{"compound": "SnCd2SSe2", "space_group": "P3m1", "method": "rSCAN", "remark": "doubtful: the gap is so narrow that the bands may be crossed or inverted", "calculated smallest direct gap [eV]": 0.954}
{"compound": "ZrSr6O8", "space_group": "#225", "method": "HSE", "calculated smallest direct gap [eV]": 5.291}
{"compound": "Rb2AcBiS4", "space_group": "P2/m", "system": "at 6 GPa", "method": "DD-RSH-CAM", "calculated smallest direct gap [eV]": 3.438}
{"compound": "ordered Cd0.4Zn0.6Se", "space_group": "#160", "method": "DD-r2SCANH+SOC", "calculated smallest direct gap [eV]": 1.983}